Simulation summary

When Th₃S₃H₃IBr₂ (Cm) is calculated with HISS, the calculated smallest direct gap is 4.859 eV.